compound, symmetry, case, theory, remark, result
alpha-AlF3, R-3c, interstitial Si, DFT (r2SCAN), this charge state isn't settled, distance between Si and its nearest neighbor F in the +4 charge state 1.67 Å; distance between Si and its nearest neighbor F in the +2 charge state 2.08 Å; distance between Si and its nearest neighbor F in the 0 charge state 1.59 Å; distance between Si and its nearest neighbor F in the -1 charge state 1.64 Å; distance between Si and its nearest neighbor F in the -2 charge state 1.67 Å
rutile MgF2, P42/mnm, Si on Mg's site, DFT (r2SCAN), -, distance between Si and its nearest neighbor F in the +2 charge state 1.70 Å; Si dopant offset from the lattice site at q = +2 0.02 Å; distance between Si and its nearest neighbor F in the 0 charge state 2.08 Å; Si dopant offset from the lattice site at q = 0 0.04 Å